Formula	Symmetry	System	Functional	Density of states within about 0.4 eV of the Fermi energy [states/eV per atom]
MoRh2	No. 63	-	OFR2	0.796
HfPd6Al	No. 123	neutral vacant palladium site (Va_{Pd}) (next to 2 Al, 2 Hf and 8 Pd), 32 atoms/cell	PBEsol	0.413
PtCu3	Pm-3m	Ga substituting for Pt, 1 in 8	r2SCAN	0.304
Ta4W3Ir	No. 47	zirconium replacing tantalum (Zr_{Ta}) (next to 2 Ir and 6 W), 1/16 substitution	HSE06	0.431